Relaxed structures from a DFT study of Ni at the coincidence interface of Rh(111) with TiN(001)

They can include metastable forms and reference structures, such as a clean host or a free molecule. Learned potentials proposed many of the starting structures, and made any amorphous part.

A slab (N44NiRh95Ti44, net moment 6.8 μB), relaxed in r2SCAN with the first 38 atoms held:
184
Lattice="-2.6874 9.3093 0 -10.7495 0 0 0 0 32.61" pbc="T T F"
N -4.193 0.887 12.735
N -5.904 3.469 12.844
N -7.606 6.022 12.847
N -11.761 6.814 12.827
N -0.064 0.025 12.911
Ti -2.164 0.435 12.9
Ti -6.222 1.343 12.895
N -8.317 1.757 12.895
N -1.761 2.547 12.899
Ti -3.831 2.932 12.887
Ti -7.936 3.831 12.899
N -10.029 4.297 12.882
N -3.457 5.067 12.876
Ti -5.543 5.539 12.877
Ti -9.648 6.369 12.945
Ti -3.11 7.27 12.93
N -5.158 7.612 12.86
Ti -7.256 8.15 12.896
N -9.307 8.539 12.862
Ti -10.439 2.173 12.973
Ti -1.404 4.754 12.988
Ti -11.348 8.917 12.976
Rh -7.676 2.021 15.012
Rh -2.211 2.111 14.989
Rh -6.253 4.283 15.011
Rh -3.568 4.478 14.965
Rh -7.611 6.613 14.961
Rh -4.902 6.829 14.988
Rh -8.946 8.991 14.985
Rh -3.489 9.085 15.049
Rh -9.053 4.38 15.123
Rh -4.891 2.052 15.178
Rh -2.175 6.724 15.238
Rh -6.227 9.084 15.172
Rh -10.323 6.718 15.317
Rh -10.283 2.064 15.375
Rh -11.627 4.394 15.357
Rh -11.631 9.037 15.354
N -2.105 0.465 6.51
N -6.267 1.317 6.505
N -10.416 2.161 6.524
N -3.817 3.007 6.507
N -7.976 3.856 6.516
N -1.376 4.698 6.519
N -5.529 5.545 6.509
N -9.685 6.393 6.515
N -3.085 7.236 6.518
N -7.241 8.083 6.502
N -11.396 8.932 6.517
Ti -0.031 0.045 6.689
Ti -4.185 0.891 6.657
Ti -8.343 1.737 6.686
Ti -1.736 2.584 6.685
Ti -5.899 3.432 6.671
Ti -10.051 4.275 6.686
Ti -3.448 5.12 6.682
Ti -7.611 5.971 6.677
Ti -11.761 6.814 6.679
Ti -5.159 7.658 6.674
Ti -9.323 8.508 6.676
N -4.186 0.891 8.623
N -5.896 3.43 8.644
N -5.163 7.662 8.65
N -0.031 0.044 8.668
Ti -2.109 0.463 8.67
Ti -6.263 1.318 8.665
N -8.343 1.737 8.664
Ti -10.416 2.16 8.694
N -1.741 2.583 8.665
Ti -3.819 3.005 8.666
Ti -7.976 3.855 8.678
N -10.052 4.276 8.664
Ti -1.374 4.699 8.682
N -3.45 5.123 8.662
Ti -5.529 5.547 8.669
N -7.609 5.969 8.653
Ti -9.687 6.393 8.678
N -11.759 6.815 8.655
Ti -3.083 7.234 8.68
Ti -7.24 8.086 8.661
N -9.32 8.508 8.651
Ti -11.397 8.931 8.684
Ti -4.185 0.886 10.699
Ti -5.901 3.45 10.719
Ti -7.618 5.996 10.734
Ti -5.155 7.638 10.73
Ti -9.325 8.521 10.732
Ti -0.032 0.041 10.761
N -2.105 0.458 10.8
N -6.269 1.323 10.792
Ti -8.344 1.738 10.752
N -10.416 2.157 10.836
Ti -1.737 2.577 10.754
N -3.817 3.003 10.791
N -7.976 3.858 10.808
Ti -10.054 4.28 10.769
N -1.373 4.693 10.83
Ti -3.437 5.101 10.754
N -5.529 5.545 10.794
N -9.684 6.398 10.814
Ti -11.759 6.813 10.769
N -3.085 7.234 10.817
N -7.243 8.088 10.789
N -11.397 8.936 10.826
Rh -6.304 1.254 17.317
Rh -3.592 1.291 17.344
Rh -7.642 3.59 17.306
Rh -4.935 3.613 17.328
Rh -6.277 5.912 17.259
Rh -3.608 5.965 17.315
Rh -7.636 8.235 17.298
Rh -4.933 8.281 17.341
Rh -0.929 1.275 17.404
Rh -2.278 3.616 17.377
Rh -8.958 5.928 17.387
Rh -8.954 1.282 17.495
Rh -10.298 3.606 17.501
Rh -11.652 5.929 17.502
Rh -13.007 8.255 17.453
Rh -10.294 8.269 17.463
Rh -4.934 0.494 19.528
Rh -6.279 2.829 19.522
Rh -3.606 2.828 19.538
Rh -7.607 5.153 19.527
Rh -4.94 5.157 19.503
Rh -6.278 7.474 19.511
Rh -10.324 0.501 19.604
Rh -7.604 0.502 19.602
Rh -2.267 0.5 19.556
Rh -8.947 2.832 19.613
Rh -0.927 2.828 19.593
Rh -10.297 5.155 19.618
Rh -2.278 5.159 19.584
Rh -11.655 7.484 19.618
Rh -8.944 7.477 19.571
Rh -3.62 7.487 19.567
Rh -4.938 2.046 21.757
Rh -2.26 2.041 21.763
Rh -10.312 2.057 21.786
Rh -7.613 2.053 21.78
Rh -11.66 4.383 21.782
Rh -8.954 4.383 21.781
Rh -6.274 4.374 21.757
Rh -3.606 4.379 21.757
Rh -10.304 6.711 21.79
Rh -7.608 6.702 21.763
Rh -4.943 6.71 21.763
Rh -2.26 6.711 21.78
Rh -11.654 9.042 21.792
Rh -8.956 9.03 21.774
Rh -6.278 9.021 21.767
Rh -3.607 9.027 21.787
Rh -3.59 1.254 23.938
Rh -0.918 1.27 23.942
Rh -4.935 3.596 23.941
Rh -2.256 3.599 23.943
Rh -6.269 5.93 23.943
Rh -3.606 5.939 23.939
Rh -7.613 8.249 23.948
Rh -8.962 1.288 23.956
Rh -6.273 1.273 23.951
Rh -10.311 3.608 23.955
Rh -7.615 3.605 23.956
Rh -11.659 5.933 23.959
Rh -8.959 5.927 23.962
Rh -13.008 8.262 23.95
Rh -10.306 8.261 23.959
Ni -4.94 8.253 23.955
Rh -10.312 0.506 26.093
Rh -7.621 0.501 26.108
Rh -4.934 0.491 26.099
Rh -2.25 0.47 26.06
Rh -8.967 2.833 26.109
Rh -6.276 2.821 26.108
Rh -3.593 2.815 26.093
Rh -0.909 2.825 26.097
Rh -4.934 5.147 26.093
Rh -10.313 5.162 26.108
Rh -7.617 5.153 26.111
Rh -2.255 5.152 26.097
Rh -11.662 7.486 26.104
Rh -8.961 7.48 26.11
Rh -6.255 7.485 26.064
Rh -3.614 7.493 26.061

A slab (N44NiRh95Ti44, net moment 7.1 μB), relaxed in r2SCAN with the first 38 atoms held:
184
Lattice="-2.6874 9.3093 0 -10.7495 0 0 0 0 32.61" pbc="T T F"
N -4.193 0.887 12.735
N -5.904 3.469 12.844
N -7.606 6.022 12.847
N -11.761 6.814 12.827
N -0.064 0.025 12.911
Ti -2.164 0.435 12.9
Ti -6.222 1.343 12.895
N -8.317 1.757 12.895
N -1.761 2.547 12.899
Ti -3.831 2.932 12.887
Ti -7.936 3.831 12.899
N -10.029 4.297 12.882
N -3.457 5.067 12.876
Ti -5.543 5.539 12.877
Ti -9.648 6.369 12.945
Ti -3.11 7.27 12.93
N -5.158 7.612 12.86
Ti -7.256 8.15 12.896
N -9.307 8.539 12.862
Ti -10.439 2.173 12.973
Ti -1.404 4.754 12.988
Ti -11.348 8.917 12.976
Rh -7.676 2.021 15.012
Rh -2.211 2.111 14.989
Rh -6.253 4.283 15.011
Rh -3.568 4.478 14.965
Rh -7.611 6.613 14.961
Rh -4.902 6.829 14.988
Rh -8.946 8.991 14.985
Rh -3.489 9.085 15.049
Rh -9.053 4.38 15.123
Rh -4.891 2.052 15.178
Rh -2.175 6.724 15.238
Rh -6.227 9.084 15.172
Rh -10.323 6.718 15.317
Rh -10.283 2.064 15.375
Rh -11.627 4.394 15.357
Rh -11.631 9.037 15.354
N -2.106 0.466 6.51
N -6.268 1.318 6.505
N -10.417 2.162 6.524
N -3.818 3.008 6.507
N -7.977 3.856 6.516
N -1.376 4.699 6.519
N -5.529 5.545 6.509
N -9.686 6.393 6.515
N -3.086 7.236 6.518
N -7.242 8.084 6.501
N -11.396 8.932 6.517
Ti -0.032 0.046 6.689
Ti -4.186 0.891 6.657
Ti -8.344 1.738 6.686
Ti -1.737 2.585 6.685
Ti -5.9 3.433 6.671
Ti -10.052 4.276 6.686
Ti -3.448 5.12 6.682
Ti -7.612 5.971 6.677
Ti -11.761 6.815 6.679
Ti -5.159 7.659 6.674
Ti -9.324 8.509 6.676
N -4.187 0.892 8.623
N -5.897 3.43 8.644
N -5.164 7.662 8.65
N -0.032 0.045 8.669
Ti -2.11 0.463 8.67
Ti -6.264 1.319 8.665
N -8.343 1.738 8.664
Ti -10.416 2.161 8.695
N -1.741 2.583 8.665
Ti -3.819 3.006 8.666
Ti -7.976 3.856 8.678
N -10.052 4.276 8.664
Ti -1.374 4.699 8.682
N -3.451 5.123 8.662
Ti -5.53 5.547 8.669
N -7.609 5.969 8.653
Ti -9.688 6.393 8.678
N -11.76 6.815 8.655
Ti -3.084 7.235 8.68
Ti -7.241 8.087 8.661
N -9.321 8.509 8.651
Ti -11.398 8.932 8.684
Ti -4.185 0.886 10.699
Ti -5.902 3.45 10.719
Ti -7.619 5.996 10.734
Ti -5.155 7.638 10.73
Ti -9.326 8.521 10.732
Ti -0.033 0.042 10.762
N -2.106 0.458 10.8
N -6.27 1.323 10.791
Ti -8.345 1.738 10.752
N -10.417 2.158 10.837
Ti -1.737 2.578 10.754
N -3.818 3.003 10.791
N -7.976 3.859 10.808
Ti -10.054 4.28 10.769
N -1.373 4.693 10.83
Ti -3.437 5.101 10.754
N -5.529 5.545 10.795
N -9.684 6.399 10.814
Ti -11.759 6.814 10.769
N -3.086 7.234 10.817
N -7.243 8.088 10.789
N -11.397 8.937 10.827
Rh -6.307 1.256 17.309
Rh -3.592 1.291 17.346
Rh -7.641 3.594 17.307
Rh -4.934 3.611 17.323
Rh -6.278 5.913 17.26
Rh -3.608 5.964 17.317
Rh -7.637 8.238 17.3
Rh -4.931 8.283 17.337
Rh -0.926 1.275 17.411
Rh -2.278 3.616 17.378
Rh -8.959 5.931 17.388
Rh -8.951 1.288 17.493
Rh -10.297 3.605 17.502
Rh -11.652 5.929 17.502
Rh -13.006 8.256 17.454
Rh -10.294 8.272 17.464
Rh -4.937 0.497 19.526
Rh -6.278 2.831 19.522
Rh -3.607 2.832 19.539
Rh -7.608 5.154 19.526
Rh -4.942 5.158 19.502
Rh -6.281 7.474 19.506
Rh -10.321 0.5 19.609
Rh -7.604 0.504 19.603
Rh -2.269 0.503 19.559
Rh -8.949 2.834 19.619
Rh -0.927 2.829 19.596
Rh -10.298 5.157 19.617
Rh -2.277 5.159 19.585
Rh -11.654 7.484 19.617
Rh -8.946 7.479 19.575
Rh -3.618 7.486 19.563
Rh -4.946 6.705 21.75
Rh -6.285 9.03 21.749
Rh -4.941 2.047 21.758
Rh -10.314 2.058 21.793
Rh -7.615 2.054 21.783
Rh -2.263 2.051 21.767
Rh -11.658 4.383 21.783
Rh -8.955 4.38 21.779
Rh -6.279 4.374 21.759
Rh -3.608 4.38 21.759
Rh -10.305 6.711 21.79
Rh -7.616 6.701 21.763
Rh -2.255 6.708 21.779
Rh -11.657 9.043 21.788
Rh -8.96 9.031 21.776
Rh -3.601 9.03 21.777
Rh -3.6 1.267 23.943
Rh -4.941 3.598 23.949
Rh -2.256 3.603 23.944
Rh -6.283 5.929 23.948
Rh -3.602 5.931 23.943
Rh -4.948 8.255 23.946
Rh -8.965 1.279 23.968
Rh -6.278 1.267 23.96
Rh -0.912 1.274 23.952
Rh -10.309 3.611 23.959
Rh -7.621 3.605 23.963
Rh -11.654 5.934 23.958
Rh -8.962 5.944 23.968
Rh -7.632 8.246 23.959
Rh -13 8.26 23.956
Rh -10.299 8.255 23.97
Rh -10.313 0.499 26.11
Rh -7.614 0.482 26.112
Rh -4.946 0.48 26.107
Rh -2.258 0.499 26.101
Rh -8.966 2.834 26.114
Rh -6.283 2.822 26.115
Rh -3.601 2.816 26.1
Rh -0.908 2.834 26.104
Rh -4.942 5.15 26.105
Rh -10.308 5.171 26.105
Rh -7.629 5.17 26.111
Rh -2.253 5.151 26.101
Rh -11.645 7.481 26.105
Ni -8.966 7.481 26.096
Rh -6.295 7.473 26.104
Rh -3.598 7.478 26.103

A slab (N44NiRh96Ti44, net moment 0.7 μB), relaxed in r2SCAN with the first 38 atoms held:
185
Lattice="-2.6874 9.3093 0 -10.7495 0 0 0 0 32.61" pbc="T T F"
N -4.193 0.887 12.735
N -5.904 3.469 12.844
N -7.606 6.022 12.847
N -11.761 6.814 12.827
N -0.064 0.025 12.911
Ti -2.164 0.435 12.9
Ti -6.222 1.343 12.895
N -8.317 1.757 12.895
N -1.761 2.547 12.899
Ti -3.831 2.932 12.887
Ti -7.936 3.831 12.899
N -10.029 4.297 12.882
N -3.457 5.067 12.876
Ti -5.543 5.539 12.877
Ti -9.648 6.369 12.945
Ti -3.11 7.27 12.93
N -5.158 7.612 12.86
Ti -7.256 8.15 12.896
N -9.307 8.539 12.862
Ti -10.439 2.173 12.973
Ti -1.404 4.754 12.988
Ti -11.348 8.917 12.976
Rh -7.676 2.021 15.012
Rh -2.211 2.111 14.989
Rh -6.253 4.283 15.011
Rh -3.568 4.478 14.965
Rh -7.611 6.613 14.961
Rh -4.902 6.829 14.988
Rh -8.946 8.991 14.985
Rh -3.489 9.085 15.049
Rh -9.053 4.38 15.123
Rh -4.891 2.052 15.178
Rh -2.175 6.724 15.238
Rh -6.227 9.084 15.172
Rh -10.323 6.718 15.317
Rh -10.283 2.064 15.375
Rh -11.627 4.394 15.357
Rh -11.631 9.037 15.354
Ni -5.281 5.068 4.882
N -2.101 0.472 6.511
N -6.267 1.317 6.502
N -10.413 2.159 6.53
N -3.793 2.968 6.548
N -7.99 3.848 6.532
N -1.376 4.697 6.516
N -9.695 6.398 6.514
N -3.078 7.247 6.531
N -7.249 8.094 6.512
N -11.398 8.933 6.523
Ti -5.907 3.349 6.589
Ti -3.385 5.106 6.608
N -5.568 5.624 6.563
Ti -0.022 0.047 6.695
Ti -4.176 0.89 6.665
Ti -8.363 1.736 6.687
Ti -1.737 2.562 6.691
Ti -10.062 4.262 6.689
Ti -7.655 5.996 6.667
Ti -11.746 6.834 6.678
Ti -5.162 7.707 6.67
Ti -9.324 8.528 6.681
N -4.185 0.892 8.628
N -5.896 3.429 8.622
N -3.449 5.121 8.639
Ti -5.523 5.535 8.635
N -7.611 5.969 8.65
N -5.164 7.663 8.65
N -0.03 0.043 8.673
Ti -2.106 0.459 8.679
Ti -6.266 1.323 8.674
N -8.344 1.738 8.666
Ti -10.412 2.167 8.703
N -1.741 2.583 8.669
Ti -3.829 3.029 8.663
Ti -7.958 3.861 8.671
N -10.05 4.276 8.666
Ti -1.377 4.704 8.685
Ti -9.689 6.39 8.678
N -11.759 6.817 8.655
Ti -3.091 7.214 8.675
Ti -7.241 8.077 8.667
N -9.322 8.508 8.654
Ti -11.399 8.93 8.692
Ti -4.185 0.885 10.701
Ti -5.901 3.444 10.728
Ti -7.62 5.995 10.735
Ti -5.155 7.64 10.731
Ti -9.323 8.527 10.731
Ti -0.032 0.042 10.763
N -2.106 0.457 10.803
N -6.269 1.328 10.793
Ti -8.345 1.74 10.753
N -10.417 2.157 10.84
Ti -1.738 2.577 10.756
N -3.818 3.002 10.791
N -7.975 3.858 10.807
Ti -10.058 4.277 10.767
N -1.375 4.693 10.829
Ti -3.433 5.102 10.762
N -5.528 5.543 10.778
N -9.683 6.399 10.813
Ti -11.757 6.814 10.769
N -3.085 7.233 10.817
N -7.243 8.088 10.792
N -11.397 8.937 10.829
Rh -6.307 1.256 17.31
Rh -3.593 1.291 17.346
Rh -7.641 3.594 17.307
Rh -4.935 3.61 17.323
Rh -6.278 5.913 17.262
Rh -3.608 5.965 17.317
Rh -7.636 8.237 17.3
Rh -4.932 8.283 17.338
Rh -0.928 1.277 17.405
Rh -2.279 3.617 17.377
Rh -8.958 5.929 17.388
Rh -8.949 1.287 17.491
Rh -10.297 3.606 17.502
Rh -11.651 5.929 17.502
Rh -13.006 8.256 17.453
Rh -10.294 8.271 17.463
Rh -4.936 0.497 19.528
Rh -6.278 2.831 19.523
Rh -3.607 2.831 19.539
Rh -7.608 5.153 19.528
Rh -4.941 5.158 19.503
Rh -6.28 7.475 19.508
Rh -10.323 0.502 19.602
Rh -7.605 0.503 19.603
Rh -2.266 0.505 19.554
Rh -8.948 2.831 19.614
Rh -0.926 2.83 19.593
Rh -10.297 5.156 19.619
Rh -2.277 5.159 19.584
Rh -11.654 7.485 19.618
Rh -8.946 7.479 19.572
Rh -3.618 7.487 19.563
Rh -4.94 2.047 21.76
Rh -2.261 2.049 21.764
Rh -10.312 2.058 21.788
Rh -7.615 2.055 21.783
Rh -11.658 4.382 21.784
Rh -8.955 4.383 21.784
Rh -6.277 4.374 21.761
Rh -3.606 4.379 21.759
Rh -10.305 6.711 21.792
Rh -7.615 6.701 21.764
Rh -4.944 6.704 21.751
Rh -2.254 6.707 21.78
Rh -11.653 9.041 21.793
Rh -8.96 9.031 21.777
Rh -6.286 9.028 21.756
Rh -3.6 9.031 21.774
Rh -3.597 1.271 23.944
Rh -0.912 1.276 23.946
Rh -4.938 3.599 23.949
Rh -2.256 3.602 23.945
Rh -6.278 5.926 23.948
Rh -3.601 5.928 23.944
Rh -4.943 8.253 23.945
Rh -8.966 1.281 23.964
Rh -6.276 1.273 23.959
Rh -10.311 3.608 23.958
Rh -7.617 3.604 23.962
Rh -11.657 5.933 23.959
Rh -8.96 5.932 23.962
Rh -13.003 8.259 23.954
Rh -10.308 8.261 23.964
Rh -7.621 8.252 23.953
Rh -10.315 0.502 26.105
Rh -7.623 0.501 26.114
Rh -4.934 0.493 26.11
Rh -2.252 0.496 26.099
Rh -8.967 2.831 26.112
Rh -6.279 2.822 26.113
Rh -3.595 2.82 26.1
Rh -0.909 2.828 26.101
Rh -4.936 5.148 26.105
Rh -10.313 5.158 26.109
Rh -7.622 5.152 26.114
Rh -2.253 5.154 26.101
Rh -11.658 7.484 26.109
Rh -8.966 7.482 26.114
Rh -6.278 7.474 26.107
Rh -3.597 7.479 26.101

A slab (N44NiRh96Ti44, net moment 4.1 μB), relaxed in r2SCAN with the first 38 atoms held:
185
Lattice="-2.6874 9.3093 0 -10.7495 0 0 0 0 32.61" pbc="T T F"
N -4.193 0.887 12.735
N -5.904 3.469 12.844
N -7.606 6.022 12.847
N -11.761 6.814 12.827
N -0.064 0.025 12.911
Ti -2.164 0.435 12.9
Ti -6.222 1.343 12.895
N -8.317 1.757 12.895
N -1.761 2.547 12.899
Ti -3.831 2.932 12.887
Ti -7.936 3.831 12.899
N -10.029 4.297 12.882
N -3.457 5.067 12.876
Ti -5.543 5.539 12.877
Ti -9.648 6.369 12.945
Ti -3.11 7.27 12.93
N -5.158 7.612 12.86
Ti -7.256 8.15 12.896
N -9.307 8.539 12.862
Ti -10.439 2.173 12.973
Ti -1.404 4.754 12.988
Ti -11.348 8.917 12.976
Rh -7.676 2.021 15.012
Rh -2.211 2.111 14.989
Rh -6.253 4.283 15.011
Rh -3.568 4.478 14.965
Rh -7.611 6.613 14.961
Rh -4.902 6.829 14.988
Rh -8.946 8.991 14.985
Rh -3.489 9.085 15.049
Rh -9.053 4.38 15.123
Rh -4.891 2.052 15.178
Rh -2.175 6.724 15.238
Rh -6.227 9.084 15.172
Rh -10.323 6.718 15.317
Rh -10.283 2.064 15.375
Rh -11.627 4.394 15.357
Rh -11.631 9.037 15.354
Ni -7.508 8.55 4.877
N -2.093 0.474 6.525
N -6.292 1.358 6.547
N -10.42 2.164 6.53
N -3.818 3.008 6.503
N -7.981 3.85 6.517
N -1.374 4.697 6.524
N -5.521 5.535 6.519
N -9.694 6.383 6.528
N -3.076 7.231 6.517
N -11.397 8.934 6.514
Ti -4.177 0.975 6.582
N -7.199 8.005 6.553
Ti -9.39 8.523 6.603
Ti -0.021 0.06 6.692
Ti -8.345 1.762 6.692
Ti -1.718 2.587 6.687
Ti -5.909 3.433 6.679
Ti -10.062 4.275 6.692
Ti -3.448 5.101 6.686
Ti -7.609 5.921 6.672
Ti -11.776 6.795 6.678
Ti -5.115 7.633 6.665
N -4.187 0.894 8.601
N -5.898 3.429 8.649
N -5.161 7.662 8.646
Ti -7.247 8.097 8.627
N -9.322 8.51 8.629
N -0.034 0.045 8.671
Ti -2.126 0.458 8.662
Ti -6.254 1.296 8.662
N -8.343 1.738 8.668
Ti -10.42 2.155 8.704
N -1.739 2.583 8.667
Ti -3.816 3.003 8.675
Ti -7.98 3.86 8.687
N -10.054 4.278 8.668
Ti -1.373 4.701 8.69
N -3.45 5.124 8.665
Ti -5.529 5.557 8.676
N -7.609 5.968 8.653
Ti -9.68 6.414 8.673
N -11.76 6.813 8.655
Ti -3.082 7.238 8.681
Ti -11.395 8.927 8.688
Ti -4.184 0.892 10.706
Ti -5.902 3.45 10.722
Ti -7.619 5.994 10.735
Ti -5.154 7.639 10.731
Ti -9.33 8.521 10.739
Ti -0.028 0.044 10.76
N -2.106 0.459 10.799
N -6.27 1.324 10.791
Ti -8.344 1.74 10.753
N -10.416 2.159 10.84
Ti -1.736 2.576 10.756
N -3.818 2.999 10.793
N -7.976 3.859 10.812
Ti -10.054 4.28 10.77
N -1.373 4.692 10.833
Ti -3.44 5.096 10.753
N -5.529 5.544 10.797
N -9.685 6.399 10.813
Ti -11.761 6.813 10.77
N -3.086 7.234 10.817
N -7.243 8.089 10.772
N -11.394 8.937 10.826
Rh -6.306 1.256 17.31
Rh -3.593 1.291 17.346
Rh -7.641 3.594 17.308
Rh -4.935 3.611 17.323
Rh -6.278 5.913 17.262
Rh -3.608 5.965 17.317
Rh -7.636 8.237 17.3
Rh -4.932 8.283 17.338
Rh -0.928 1.277 17.406
Rh -2.279 3.617 17.377
Rh -8.958 5.93 17.388
Rh -8.948 1.287 17.49
Rh -10.297 3.606 17.502
Rh -11.651 5.93 17.502
Rh -13.006 8.256 17.453
Rh -10.294 8.272 17.463
Rh -4.936 0.497 19.528
Rh -6.278 2.831 19.523
Rh -3.607 2.832 19.539
Rh -7.608 5.153 19.529
Rh -4.941 5.158 19.503
Rh -6.28 7.475 19.508
Rh -10.323 0.502 19.602
Rh -7.605 0.503 19.603
Rh -2.266 0.505 19.553
Rh -8.948 2.832 19.614
Rh -0.926 2.83 19.594
Rh -10.297 5.156 19.619
Rh -2.277 5.159 19.584
Rh -11.654 7.485 19.618
Rh -8.946 7.479 19.572
Rh -3.618 7.487 19.563
Rh -4.94 2.048 21.759
Rh -2.261 2.05 21.764
Rh -10.312 2.058 21.788
Rh -7.614 2.055 21.783
Rh -11.658 4.383 21.784
Rh -8.955 4.383 21.784
Rh -6.276 4.374 21.76
Rh -3.606 4.379 21.759
Rh -10.305 6.711 21.792
Rh -7.614 6.701 21.764
Rh -4.944 6.704 21.751
Rh -2.254 6.707 21.78
Rh -11.653 9.041 21.793
Rh -8.959 9.031 21.777
Rh -6.285 9.028 21.755
Rh -3.6 9.031 21.774
Rh -3.597 1.271 23.944
Rh -0.911 1.276 23.947
Rh -4.938 3.599 23.949
Rh -2.256 3.602 23.945
Rh -6.278 5.926 23.949
Rh -3.601 5.928 23.944
Rh -4.943 8.253 23.945
Rh -8.966 1.281 23.964
Rh -6.276 1.273 23.959
Rh -10.311 3.608 23.959
Rh -7.617 3.604 23.962
Rh -11.657 5.933 23.959
Rh -8.96 5.932 23.962
Rh -13.003 8.259 23.954
Rh -10.307 8.262 23.964
Rh -7.621 8.252 23.953
Rh -10.315 0.502 26.106
Rh -7.623 0.502 26.115
Rh -4.933 0.493 26.111
Rh -2.252 0.496 26.099
Rh -8.967 2.832 26.113
Rh -6.278 2.822 26.114
Rh -3.594 2.821 26.101
Rh -0.909 2.828 26.102
Rh -4.936 5.148 26.105
Rh -10.313 5.158 26.11
Rh -7.622 5.152 26.115
Rh -2.253 5.154 26.102
Rh -11.658 7.484 26.109
Rh -8.965 7.482 26.115
Rh -6.278 7.474 26.108
Rh -3.596 7.48 26.102
